Within SCAN+rVV10, a neutral W-on-Se antisite defect (W(Se)) (site 2 of 3) in monoclinic S5Se3Sn3W (Cm, #8) (24-atom cell) is found to have a density of states N(E) averaged over approximately EF ± 0.4 eV of 0.452 states/eV per atom.
hexagonal Ta2NbMoSe8 (tantalum niobium molybdenum selenide) (P-6m2, #187) was studied in BEEF-vdW, where its density of states N(E) averaged over approximately EF ± 0.4 eV equals 0.546 states/eV per atom.
Within DFT-PBEsol, In7As2Sb5 (C2/m) (remark: doubtful: it relaxed to a cell whose proportions differ from the given one's by over 8%) is found to have a density of states N(E) averaged over approximately EF ± 0.4 eV of 0.522 states/eV per atom.
Within DFT-PBEsol, a Sn substitutional on Bi (Sn(Bi)) in monoclinic Sc4BiSe2 (scandium bismuth selenide) (P21/m, #11) (1 in 4) is found to have a density of states N(E) averaged over approximately EF ± 0.4 eV of 0.668 states/eV per atom.
Within SOGGA11, tetragonal ordered Ba0.5Sr0.5Zn (P4/mmm, #123) is found to have a density of states N(E) averaged over approximately EF ± 0.4 eV of 0.799 states/eV per atom.
A neutral P vacancy defect (Vac(P)) (9-fold site) in monoclinic Sc3Ni4P4 (scandium nickel phosphide) (C2/m, #12) (33-atom cell) was studied in DFT (LDA), where its density of states N(E) averaged over approximately EF ± 0.4 eV equals 0.462 states/eV per atom.
Within DFT-PBEsol, a neutral W vacancy defect (Vac(W)) (site 1 of 2) in trigonal C5Si2TiW2 (P3m1, #156) (40-atom cell) is found to have a density of states N(E) averaged over approximately EF ± 0.4 eV of 0.359 states/eV per atom.
tetragonal intermetallic RuIr (I41/amd, #141) was studied in BEEF-vdW, where its density of states N(E) averaged over approximately EF ± 0.4 eV equals 1.031 states/eV per atom.
A neutral Nb-on-Ti antisite defect (Nb(Ti)) (site 1 of 4) in tetragonal HfTi4NbN6 (hafnium titanium niobium nitride) (P4mm, #99) (48-atom cell) was studied in DFT-PBEsol, where its density of states N(E) averaged over approximately EF ± 0.4 eV equals 0.405 states/eV per atom.
Within HSE12s, trigonal Pd2AuTe6 (palladium gold telluride) (P-31m, #162) is found to have a density of states N(E) averaged over approximately EF ± 0.4 eV of 0.461 states/eV per atom.
orthorhombic intermetallic Nb8Mo6IrRu (Fmmm, #69) was studied in DFT-r2SCAN, where its density of states N(E) averaged over approximately EF ± 0.4 eV equals 0.564 states/eV per atom and its energy of mixing ΔE_mix (reference states: Nb4Mo3Ru and Nb4Mo3Ir, both in space group Pmmm) equals -1.955 meV atom⁻¹.
monoclinic Y5AgS4 (yttrium silver sulfide) (C2/m, #12) was studied in v2-sregTM, where its density of states N(E) averaged over approximately EF ± 0.4 eV equals 0.487 states/eV per atom.
Within DFT-r2SCAN, Se substituting for Te (site 2 of 3) in HfPd2Te6 (P-3m1) (1 in 24) is found to have a density of states N(E) averaged over approximately EF ± 0.4 eV of 0.462 states/eV per atom.
A neutral Hf vacancy defect (Vac(Hf)) in monoclinic HfTi5C3 (hafnium titanium carbide) (C2/m, #12) (36-atom cell) was studied in DFT-HSE06, where its density of states N(E) averaged over approximately EF ± 0.4 eV equals 0.467 states/eV per atom.
A P substitutional on Se (P(Se)) in tetragonal Pd8Zn2Se (palladium zinc selenide) (P4/mmm, #123) (1 in 4) was studied in HSEsol, where its density of states N(E) averaged over approximately EF ± 0.4 eV equals 0.418 states/eV per atom.
Within SCAN+rVV10, a neutral In vacancy defect (Vac(In)) in tetragonal intermetallic ScPd5In2 (I4/mmm, #139) (32-atom cell) is found to have a density of states N(E) averaged over approximately EF ± 0.4 eV of 0.370 states/eV per atom.
orthorhombic ordered Hf1.5Ti1.5Al (Pmmm, #47) was studied in DFT-PBEsol, where its density of states N(E) averaged over approximately EF ± 0.4 eV equals 0.968 states/eV per atom.
Within DFT-r2SCAN, Li substituting for Mo in A15 Mo3Pt (Pm-3n) (1 in 24) is found to have a density of states N(E) averaged over approximately EF ± 0.4 eV of 0.940 states/eV per atom.
Ge substituting for Au in NbAu2 (P6/mmm) (1 in 18) was studied in DFT-HSE06, where its density of states N(E) averaged over approximately EF ± 0.4 eV equals 0.402 states/eV per atom.
Within WC, orthorhombic intermetallic PdAl3 (Pnma, #62) is found to have a density of states N(E) averaged over approximately EF ± 0.4 eV of 0.265 states/eV per atom.
A Ge substitutional on Ga (Ge(Ga)) (10-fold site) in tetragonal intermetallic BaZn2Ga6 (P4/mmm, #123) (1 in 24) was studied in DFT (LDA), where its density of states N(E) averaged over approximately EF ± 0.4 eV equals 0.340 states/eV per atom.
Within r²SCAN+rVV10+SOC, a neutral Zr-on-Ta antisite defect (Zr(Ta)) in tetragonal ordered Hf0.5Zr0.5TaGe (I4mm, #107) (30-atom cell) is found to have a density of states N(E) averaged over approximately EF ± 0.4 eV of 0.500 states/eV per atom.
A neutral Ga-on-Ag antisite defect (Ga(Ag)) in tetragonal intermetallic BaMg2AgGa (I4mm, #107) (25-atom cell) was studied in HSEsol, where its density of states N(E) averaged over approximately EF ± 0.4 eV equals 0.520 states/eV per atom.
Within DFT-r2SCAN, a Ca substitutional on vanadium (Ca(V)) in B2 RuV (12.5% Ca) is found to have a density of states N(E) averaged over approximately EF ± 0.4 eV of 0.864 states/eV per atom, a near-EF spin polarization of 55.47 %, a M_tot per cell of 4.691 μB and a maximum spin magnetic moment on a single atom of 1.194 μB.